Within RPBE ΔSCF on r2SCAN+rVV10 geometries, a surface Si atom (bonded to 2 Si and 4 Ti, and to C of the adsorbate; level with the adsorbate-free surface's top heavy atom) beside reacted hexafluorobutadiene (split into C4F3 (on Si and Ti) and 3 × F (on Ti)) on TiSi2(001) (Strukturbericht C54, clean surface) (θ = 0.64 nm⁻²) (remark: its lab check passed, but had no case like this; the thin slab distorts; the surface is metastable, as it has a lower form; other products may be lower) is found to have a Si 2p3/2 BE (vs. EF, one-point calibration to experiment) of 99.51 eV and a Si 2p3/2 binding energy shift relative to the substrate peak of 0.44 eV.
the clean Ti-terminated TiN(111) surface with an adsorbed Sb_6 cluster (unreacted with the surface) was studied in r2SCAN+rVV10 (remark: this method missed its lab check; a larger cell may hold a lower, longer shape; the slab's magnetism may be an artefact), where its energy of the heaped or upright form less the flat-lying form equals 4.81 eV.
the gas-phase reaction IrI3 + SiH4 → IrHI2 + SiH3I was studied in PBE0-D3(BJ) (remark: not checked against measurements; a ground state's spin is unsure), where its ΔrH(298 K) equals -37.4 kJ mol⁻¹ and its reaction entropy at a temperature of 298 K and a pressure of 1 bar equals 19 J/(mol K).
Within r2SCAN+rVV10//rev-vdW-DF2, *AlF3 → *AlF2 + *F on RuAl(100) (Al-terminated) (remark: this method puts whole depositions too far uphill) is found to have a reaction energy with each species adsorbed separately of 1.05 eV.
An O atom (bonded to 2 In and 1 Ga; 3.74 Å from the defect) at an O vacancy holding one H (charge +1; as H on metal; the missing O was bonded to 1 In and 3 Zn; nearest metals Zn at 1.9 Å, Zn at 2.3 Å, In at 2.6 Å, Zn at 2.9 Å and Ga at 3.2 Å) in a-InGaZnO4 obtained at a quenching rate of 270 K ps⁻¹ was studied in r2SCAN (remark: such values missed their lab check; a learned potential made the glass; includes a lasting rearrangement of the glass), where its nuclear quadrupole coupling constant C_Q of ¹⁷O equals 4.31 MHz and its asymmetry ηQ of the quadrupole coupling tensor equals 0.57.
Within r2SCAN with HSE06 band edges, the point defect In_B in monoclinic Al7BN8 in Cm (ordered alloy) (remark: the carriers may be the host's own; a charge may not be stable) is found to have a zero-phonon energy for hole capture at a centre of charge -2 of 4.42 eV, a reorganisation energy λ for hole capture by a centre of charge -2 of 1.83 eV, a mean energy of the phonons coupled to hole capture by a centre of charge -2 of 44 meV, a lower-bound Huang-Rhys factor for capture of a hole by the defect with charge -2 of 41.2, a classical activation energy for non-radiative capture of a hole by the defect with charge -2 of 0.92 eV and a PL band width W(300 K) for hole capture by the -2 state of 0.81 eV.
Within scalar-relativistic ωB97M-V, a free pair of neutral tellurium and platinum atoms (lowest state found, referenced to the free atoms) (remark: not checked against measurements; lacks spin-orbit coupling, which matters here) is found to have a pair interaction energy at an interatomic distance of 2 Å of -1.000 eV and a pair interaction energy at an interatomic distance of 2.2 Å of -2.925 eV.
Within ωB97M-V/C-PCM//B3LYP-D4, the wet-etch step in which HCl in water breaks the Si-O bond of the SiO2 cluster model Si(OSiH3)(OH)2-OSiH3 (1 mol dm⁻³ preassociated etchant, 3 further water molecules treated explicitly, direct adduct-free route, not the lowest-lying one located) (remark: this method missed its lab check) is found to have an overall free-energy barrier ΔG‡ (25 °C, largest climb from the reactants or any earlier minimum) of 88.4 kJ mol⁻¹.
Within ωB97M-V//ωB97X-D3(BJ), the FeF + F channel of gas-phase FeF2 dissociation (remark: not checked against measurements; a ground state's spin is unsure) is found to have an energy required to break the bond at T = 0 K of 5.81 eV.
the reaction C6H6* + O* → cyclo[CCHCHCHCHCH]* + OH* on W(110) was studied in harmonic transition-state theory on RPBE//rev-vdW-DF2, where its log10 of the site-normalized forward rate constant in s⁻¹ at unit coverages, 200 °C equals -3.0, its log10 of the site-normalized forward rate constant in s⁻¹ at unit coverages, 300 °C equals -0.2, its log10 of the site-normalized forward rate constant in s⁻¹ at unit coverages, 400 °C equals 1.8 and its common logarithm of the rate constant of the back reaction in s⁻¹ per site, at 300 °C and unit coverages equals 10.7.
Within scalar-relativistic ωB97M-V, a free pair of neutral calcium and antimony atoms (lowest state found, referenced to the free atoms) (remark: not checked against measurements) is found to have a pair interaction energy at an interatomic distance of 0.6 Å of 1028.5 eV, a pair interaction energy at an interatomic distance of 0.7 Å of 606.6 eV, a pair interaction energy at an interatomic distance of 0.8 Å of 380.2 eV, a pair interaction energy at an interatomic distance of 0.9 Å of 250.9 eV, a pair interaction energy at an interatomic distance of 1 Å of 171.1 eV and a pair interaction energy at an interatomic distance of 1.1 Å of 117.9 eV.
Within RPBE, the Mn solute–vacancy exchange jump into a neighboring Ag site of cubic Ag in Fm-3m (hop length 2.9 Å, hop vector (0, 0.5, 0.5) in units of the lattice vectors a, b, c) (remark: not checked against measurements) is found to have a saddle-point energy relative to the initial state of 0.51 eV.
An O atom (bonded to H and C; donating an H bond to O) of intact adsorbed tBuCOOH on a-HfO2 with OH coverage of 6.7 nm⁻² (θ = 0.84 nm⁻²) was studied in HSE06 ΔSCF on r2SCAN+rVV10 geometries (remark: its lab check passed, but had no case like this; one small patch, and a learned potential made the glass; at best metastable, as a reacted form is lower), where its EB(O 1s) (adsorbate-free surface E_vac = 0, calibrated to one experimental line) equals 538.12 eV and its O 1s binding energy shift relative to the substrate peak equals 3.77 eV.
Within ωB97X-D3(BJ), the reactant complex of the gas-phase oxidative addition RhCl(CO)2 + SiH2Cl2 → RhH(SiHCl2)Cl(CO)2 (singlet) is found to have a Si-H bond length (bond that breaks during the reaction) of 1.46 angstrom, a silicon-hydrogen bond order from Mayer analysis for the bond that the reaction breaks of 0.95, a Rh-Si bond distance (bond that forms during the reaction) of 3.61 angstrom, a Mayer bond order (MBO) of the Rh–Si bond created during the reaction of 0.00, a Rh-H bond distance (bond that forms during the reaction) of 3.97 angstrom and a Mayer bond order (MBO) of the Rh–H bond created during the reaction of 0.00.
Within HSE06 on r2SCAN geometries, an O atom (bonded to 3 In and 1 Zn; 3.26 Å from the defect) at interstitial H (charge -1; as a hydroxyl; nearest metals In at 2.4 Å, In at 2.5 Å, Ga at 2.6 Å, Zn at 2.7 Å and Zn at 2.8 Å) in non-crystalline In–Ga–Zn oxide with [In]:[Ga]:[Zn] = 3:1:2 (remark: such values missed their lab check; a learned potential made the glass; metals trap two of the electrons, and in HSE06 such forms are almost never as stable as charge +1) is found to have a nuclear quadrupole coupling constant C_Q of ¹⁷O of -1.84 MHz.
atomic N on the Si-terminated tetragonal WSi2(112) surface (1.2 N atoms/nm², most stable site) was studied in rev-vdW-DF2, where its frequency ν of the softest of the three localized N modes with the host held fixed equals 391 cm⁻¹, its wavenumber ν̃ of the second highest of three localised nitrogen vibrations in a static lattice equals 505 cm⁻¹ and its N vib. freq. (fixed host, max. of 3 modes) equals 745 cm⁻¹.
Within r2SCAN-D4//ωB97X-D3(BJ), gaseous InCl(NH2) (name: amidochloroindium) (remark: not checked against measurements) is found to have an IE_v of 8.51 eV, an adiabatic ionization energy (AIE) of 7.55 eV, a vertical EA of 1.91 eV, an electron affinity (adiabatic) of 2.45 eV and a vertical detachment energy of the anion of 2.79 eV.
an O vacancy in amorphous In-Zn oxide (In:Zn = 1:1) (162-atom sample no. 5, Fermi level at the conduction band minimum, against ½O2) was studied in HSE06 (remark: a learned potential made the glass; not checked against measurements), where its minimum formation energy among the sites for charge 0 equals 2.53 eV.
Within DD-r2SCAN, C on N's site in wurtzite AlN in P63mc (net spin 0 μB at charge +5 and 1 μB at charge +4, in a metastable form at charge +4) (remark: it has rearranged away from the named sites; an unsure charge correction) is found to have a mass-weighted structural difference ΔQ = (Σ mi ΔR_i²)^½ between charge states +5 and +4 of 2.42 amu^½ Å and a maximum atomic displacement between charge states +5 and +4 of 0.29 angstrom.
Within PBE0-D3(BJ) on r2SCAN+rVV10 geometries, the reaction Zr-O + NH3 → Zr-NH2 + H-O of one molecule with one Zr-O bond in amorphous ZrO2 (at one 2.04 Å bond picked as typical, with the attacked Zr bonded to 6 O, and the leaving O to 3 Zr at angles of 106° and 142° to the bond) (remark: a learned potential made the glass; the molecule splits at another bond first; the attacked bond doesn't fully break) is found to have a theoretical Γ–Γ gap of the periodic cell in the product configuration of 5.52 eV.
Within HSE06, F added to a threefold-coordinated Si atom (bonded to three C) near the 4H-SiC(11-20)–SiO2 interface (0.8 Å from interface 2, 4H-SiC side) (remark: one site in one model; shallow levels aren't counted; a lower structure may be missing) is found to have a charge state stable throughout the bandgap of 4H-SiC of 0.00 e.
An In atom (bonded to 5 O; 3.99 Å from the defect) at interstitial H (charge +1; as a hydroxyl; nearest metals Zn at 2.5 Å, In at 2.6 Å, In at 2.7 Å, In at 2.9 Å and In at 3.2 Å) in non-crystalline In–Ga–Zn oxide with [In]:[Ga]:[Zn] = 2:1:1 was studied in r2SCAN (remark: not checked against measurements; a learned potential made the glass; without the cell's charged background, about 0.2 eV higher per unit of positive charge; with the core hole its sign may differ), where its In 1s binding energy shift without final-state effects, relative to the In average in the defect-free film equals 0.11 eV and its initial-state ΔBE(In 1s) vs. the same atom without the defect equals 0.01 eV.
N(CH3)3 transfer from adsorbed AlH(N(CH3)3) to the Cu(111) surface (leaving adsorbed AlH) was studied in harmonic transition-state theory on rev-vdW-DF2 (remark: this method missed its lab check on barriers), where its 200 °C forward rate constant, log10(k/s⁻¹) equals 6.7, its 300 °C forward rate constant, log10(k/s⁻¹) equals 7.9, its 400 °C forward rate constant, log10(k/s⁻¹) equals 8.7 and its common logarithm of the rate constant of the back reaction in s⁻¹ per site, at 300 °C and unit coverages equals 9.9.
scission of CH3CH2C* into CH3CHC* and H* on γ-TiAl(110) terminated by Al was studied in RPBE//rev-vdW-DF2, where its Ea from the adsorbed reactant equals 1.06 eV.
Within r2SCAN, H-segregated Ru(0001)/TaN(0001) coincidence interface, with TaN in the WC prototype and N-terminated (one solute per 1.01 nm² of interface, lattice-matched at 16:13 surface cells with a 13.9° twist, mismatch strain of 2.2% and 2.2% taken up by TaN) (remark: not checked against measurements; an idealized interface, with no sites tried inside the TaN) is found to have a segregation energy from interstitial solution in bulk ruthenium to the energetically most favourable site (negative if bound) of 0.03 eV.
A Zn atom (neighbours O at 1.88, 1.92 and 2.05 Å; nearest metal Zn at 2.66 Å; 2.2 Å from the defect) at an O vacancy (charge +1; the missing O was bonded to 1 Ga and 2 Zn; nearest metals Ga at 1.9 Å, Zn at 2.2 Å, Zn at 2.3 Å, Zn at 3.3 Å and Zn at 3.4 Å) in amorphous Ga-Zn-O with Ga:Zn = 1:2 was studied in HSE06 on r2SCAN geometries (remark: not checked against measurements; a learned potential made the glass; the isotropic part lacks core polarization; this form is never the stable one in HSE06), where its isotropic value of the ⁶⁷Zn hyperfine A tensor equals 21.3 MHz, its ⁶⁷Zn hyperfine principal value (smallest in magnitude) equals 18.1 MHz, its intermediate-magnitude ⁶⁷Zn A-tensor principal component equals 20.1 MHz and its largest-magnitude principal component of the zinc-67 hyperfine interaction equals 25.7 MHz.
An O atom (in CO2; bonded to C, and to Si of the surface) of reacted CO2 (inserted into a surface Si-Si bond) on Si(100)-(2×1), with one H on each dimer atom (coverage 0.85 per nm²) was studied in r2SCAN ΔSCF on r2SCAN+rVV10 geometries (remark: not checked against measurements; other products may be lower), where its O 1s core-level shift (CLS) from the line of O bound to C in gas-phase CO2 equals -4.66 eV, its initial-state O 1s chemical shift referenced to C-bonded O in the free CO2 molecule equals -1.23 eV and its final-state contribution to the O 1s core-level shift relative to O bonded to C in gas-phase CO2 equals -3.43 eV.
the reaction Al(N(CH3)2)Cl2* → AlCl2* + N(CH3)2* on Al/Ir-terminated IrAl(110) was studied in rev-vdW-DF2 (remark: this method missed its lab check), where its Ea from the adsorbed reactant equals 0.89 eV and its transition-state energy referenced to the vapor-phase reactant equals -1.67 eV.
the gas-phase dissociation SiCpMe⁻ (rearranged) → SiCp + CH3⁻ was studied in ωB97M-V//ωB97X-D3(BJ) (remark: not checked against measurements), where its 0 K dissociation energy equals 3.15 eV.
Within rev-vdW-DF2, Ir_6 supported on α-cristobalite SiO2(101) at a surface NH2 coverage of 4.9 nm⁻² (lowest-lying isomer found, unreacted with the support) (remark: the same calculation in r2SCAN+rVV10 missed its lab check; may include a change of the surface itself; rests on an intact structure that is metastable against reacting with the surface; the program warned about an electronic state; the surface is metastable, as it has a lower form) is found to have a reaction energy for cluster(N) → cluster(N−1) + isolated adatom, all adsorbed of 2.64 eV and an energy to split into supported clusters of 4 and 2 atoms of 3.62 eV.
The reaction MoCl5 → MoCl4* + Cl* at a full inhibitor layer of benzenethiol (bound by PhSH → C6H5* + S* + ½ H2; 2.0 per nm²) on clean Mo(110) (cell footprint 1.54 nm², gas pressure set to 10 Pa) was studied in transition-state theory on rev-vdW-DF2//r2SCAN+rVV10 (remark: not checked against measurements; an upper limit; the inhibitors move aside, over an unknown barrier; with estimated vibrations), where its log10 of the reaction probability per surface collision at 400 °C equals 0.0.
The reaction [C4H9S]* + Hf(NMe2)4 → NMe2* + [C4H9S]Hf(NMe2)3 (Hf(NMe2)4 = tetrakis(dimethylamido)hafnium) at a full inhibitor layer of butanethiol (bound by BuSH + OH* → C4H9S* + H2O; 2.7 per nm²) on amorphous TiO2 with 4.1×10¹⁴ OH/cm² (cell footprint 1.46 nm², gas pressure set to 10 Pa) was studied in transition-state theory on optB88-vdW//r2SCAN+rVV10 (remark: not checked against measurements; no saddle was found; one patch of a glass that a learned potential made; the products lie above the transition state; with estimated vibrations), where its log10 of the reaction probability per surface collision at 250 °C equals -3.0.